DFT results

HC2N3 [Cmc21], (110) surface, 3.9 Å film
functional: GGA-PBEsol
surface energy: 0.43 J/m2

CsCdZn3As3 [Pmm2]
functional: r²SCAN
lattice constant a: 4.231 Å
lattice constant b: 4.311 Å
lattice constant c: 10.79 Å

Ta2AlC MAX phase (10-10) [P6_3/mmc], 5.3 Å film
functional: GGA-PBEsol
remark: doubtful
density of states within about 0.2 eV of the Fermi level: 0.447 states/eV per atom

ZrVAt6 [P-31m], neutral Zr interstitial, 24-atom cell, from the pure elements
functional: r²SCAN+D3(BJ)
formation energy: 0.83 eV

Ba1 Bi1 H1 Mg1 [P3m1], neutral hydrogen vacancy defect, 32-atom cell
functional: r²SCANh
remark: doubtful
theoretical widest gap near the Fermi level: 0.972 eV

Mg2ZnN2 [I4/mmm]
functional: r²SCAN
theoretical band gap: 0.74 eV

V2GaC MAX phase (11-20), 4.4 Å film
functional: r²SCAN+SOC
density of states within about 0.2 eV of the Fermi level: 0.444 states/eV per atom

LaCoPO [P4/nmm], (100) surface, 7.8 Å film
functional: vdW-DF-C09
net magnetic moment: 0.00 μB/atom

Al1 Ga7 N5 P3 [P3m1], oxygen substituting for nitrogen (site 5 of 5), 1 in 15
functional: GGA-PBEsol
substitution energy: -1.26 eV

C5 Mo1 Si2 Ti2 [R3m], neutral carbon vacancy defect (next to 1 Mo and 3 Si), 40-atom cell
functional: WC
density of states within about 0.4 eV of the Fermi level: 0.329 states/eV per atom

Ga3 In1 Ir4 La2 [P-4m2], ruthenium substituting for iridium (site 1 of 3), 25% Ru
functional: HSE12s
density of states within about 0.4 eV of the Fermi level: 0.372 states/eV per atom

Co1 Ir3 Ru3 [R3m]
functional: GGA-PBEsol
lattice constant a: 2.671 Å
lattice constant c: 45.25 Å
density: 16.73 g/cm³
mean distance to the nearest neighbour: 2.620 Å
shortest distance between two atoms: 2.577 Å

Ba3 Ca1 Ir2 O9 [P-3m1], neutral oxygen vacancy defect (next to 1 Ir), 30-atom cell, from the pure elements
functional: r²SCAN
formation energy: 3.36 eV

Al4 As1 P1 Sb2 (11-20) [P3m1], 10.3 Å film
functional: optB88-vdW
theoretical smallest direct gap: 1.282 eV

Mn1 Pd6 V2 [C2/m]
functional: PBEsol+DMFT
largest lasting moment of a d shell in the paramagnet: 3.888 μB
largest instantaneous moment of a d shell: 3.985 μB

Co1 Ir1 Ta1 [P6_3/mmc]
functional: WC
density of states within about 0.4 eV of the Fermi level: 0.671 states/eV per atom

Pd1 Ru1 Zr2 [P4/mmm], neutral ruthenium-on-zirconium antisite, 32-atom cell
functional: r²SCAN
density of states within about 0.4 eV of the Fermi level: 0.696 states/eV per atom

Ag2 Ga1 Sn1 Sr1 [I4mm]
functional: r²SCAN
density of states within about 0.4 eV of the Fermi level: 0.409 states/eV per atom

Tl4ZrSe4 [C2/m], sheet, 1 layer
functional: vdW-DF
electron affinity: 3.17 eV

Bi1 O6 Ru2 Sc1 [R3], aluminum substituting for scandium, 1 in 4
functional: BEEF-vdW
remark: doubtful: the average over energy may be far from the value at the Fermi level itself, and can even change the other way
density of states within about 0.4 eV of the Fermi level: 0.665 states/eV per atom

NiAgCu2In2 [P3m1], Pd substituting for Ag, 1 in 6
functional: HSEsol
density of states within about 0.4 eV of the Fermi level: 0.248 states/eV per atom

Hf1 Mn1 O4 [P2/c], neutral manganese vacancy defect, 24-atom cell, from the pure elements
functional: SCAN+rVV10
remark: not the ground state; doubtful: it includes the strain energy of another functional's geometry
formation energy: 12.19 eV

Mn2 Zn5, (001) surface slab, about 10 Å thick ({11-23} on the underlying hexagonal axes)
functional: GGA-PBEsol
remark: not the ground state
net magnetic moment: 0.88 μB/atom

Co7 Cr1 Ta4 [P2/m], far pair
functional: GGA-PBEsol
shortest distance between the two Cr atoms: 4.695 Å

Sc5Ru4Au [P4/mmm], (110) surface, 9.1 Å film
functional: HSE12
density of states within about 0.2 eV of the Fermi level: 0.530 states/eV per atom

CuBO2 [I-42d], Pb substituting for B, 1 in 10
functional: r²SCAN+rVV10
substitution energy: 5.49 eV

Mn2 Si2 Y1 [I4/mmm]
functional: PBEsol+DMFT
largest lasting moment of a d shell in the paramagnet: 1.817 μB
largest instantaneous moment of a d shell: 2.536 μB

As1 La1 Pt1 [P6_3/mmc]
functional: AM05
density of states within about 0.4 eV of the Fermi level: 0.369 states/eV per atom

S7 Se1 Sn3 Zr1 [P3m1]
functional: HSE06+D3(BJ)
theoretical widest gap near the Fermi level: 1.418 eV
theoretical gap between filled and empty levels: 1.418 eV

Cu11 La1 Ni1 [P-1], neutral copper vacancy defect (next to 9 Cu, 2 La and 1 Ni), 26-atom cell
functional: HSE
density of states within about 0.4 eV of the Fermi level: 0.284 states/eV per atom

Al2 Au1 Zr1, (001) surface slab, about 13 Å thick (on the ordered crystal's own axes), with Ga for the outermost Al
functional: optB88-vdW
work function: 4.38 eV

Ru1 Si2 V5 [P-4m2], germanium substituting for silicon, 1 in 8
functional: MS1
remark: doubtful: it includes the strain energy of another functional's geometry
substitution energy: 0.21 eV